Calculated properties

Calculations on F at the O position complexed with an Al vacancy in alpha-Al2O3 (charge 0, spin 1, about C1 symmetry, nucleus: Al with 6 O at 1.82 to 1.98 Å, 1.93 Å from the atom with the most spin) with PBEsol on HSE06 geometries yield a ²⁷Al nuclear quadrupole coupling constant (NQCC) of 3.28 MHz and a net unpaired spin inside the atomic Voronoi polyhedron of -0.003 electrons.
Calculations on C on Al's site in wurtzite AlN (P63mc) (charge +2, spin 1/2, about Cs symmetry, nucleus: Al with 4 N at 1.89 to 1.90 Å, 4.61 Å from the atom with the most spin, mean of 2 alike) with DD-PBE0 on HSE06 geometries yield a ²⁷Al nuclear quadrupole coupling constant (NQCC) of 1.65 MHz and a net unpaired spin inside the atomic Voronoi polyhedron of 0.004 electrons.